Computed values

gaseous MgH(OMe)⁻, doublet, anion of: hydrido(methoxo)magnesium by ωB97X-D3(BJ) -> zero-point energy 1.205 eV, lowest harmonic vibrational wavenumber 54 cm^-1, highest harmonic vibrational frequency 2932 cm^-1
gaseous Rh(NH2)2, name: diamidorhodium by ωB97X-D3(BJ) -> zero-point energy 1.407 eV, lowest harmonic vibrational wavenumber 122 cm^-1, highest harmonic vibrational frequency 3615 cm^-1